DFT results

- one In atom on free-standing pristine monolayer 1H-MoS2, at 2% biaxial tension, where it lands, in a periodic sheet of 81 atoms: r2SCAN+rVV10 (remark: the spin state depends on the k-mesh) highest occupied level relative to vacuum on the atom side -4.36 eV, LUMO energy relative to the vacuum level on the atom's side -4.28 eV